1. Al8NbTi3 (#8): rMS-RPBEl (remark: doubtful: it includes the strain energy of another functional's geometry) formation energy -0.41 eV/atom
2. Ca2N2Sn (#12): MS0 (remark: doubtful: it includes the strain energy of another functional's geometry) formation energy -0.56 eV/atom
3. BaGa6Pd (#123): HSE06 (remark: doubtful: it includes the strain energy of another functional's geometry) formation energy -0.53 eV/atom
4. NiSi2Ta2 (#127): r²SCAN formation energy -0.45 eV/atom
5. Ge2IrTa2 (#127): vdW-DF-cx (remark: doubtful: it includes the strain energy of another functional's geometry) formation energy -0.22 eV/atom
6. CoPdPt2Si4 (#6): r²SCAN formation energy -0.61 eV/atom
7. Ag9Cu (P4/m): GGA-PBEsol formation energy 0.03 eV/atom
8. SmAlH6 (R-3m): PET-OMat-S (machine-learned potential) formation energy -0.31 eV/atom
9. AgGaNiTi (#216): GGA-PBEsol formation energy -0.25 eV/atom
10. CGa2Mn6 (#225): PET-OMat-S (machine-learned potential) formation energy -0.14 eV/atom
11. Mg2Hg3S4Se (Imm2): HSE06 formation energy -0.74 eV/atom
12. Ge5Se7Sn2 (#166): PET-OMAD-S (machine-learned potential) formation energy -0.29 eV/atom
13. AlGa7Se7Te (#156): r2SCAN+D3(BJ) formation energy -0.65 eV/atom
14. Ga2Se2Te (#160): rVV10 formation energy -0.29 eV/atom
15. AuBi3CoCu (#164): MACE-MPA-0 (machine-learned potential) formation energy 0.08 eV/atom
16. Hf3Pt (#223): optPBE-vdW formation energy -0.54 eV/atom